Computed values

GaAs, boron dopant on a gallium site complexed with the hydrogen interstitial, 0 charge state, C_3v configuration | RPBE at r2SCAN's lattice | defect bond length d_B-H from a single-k-point calculation in the 64-site supercell 1.244 Å
AlN, boron dopant on an aluminum site complexed with the hydrogen interstitial, charge state -1, Cs symmetry | r2SCAN | boron–hydrogen bond distance in the defect center 1.215 Å | total magnetic moment (spin contribution) 0 Bohr magnetons